First-principles data

FeAu₄ (I4/mmm)
functional: r2SCAN meta-GGA
V/N: 16.6 Å³/atom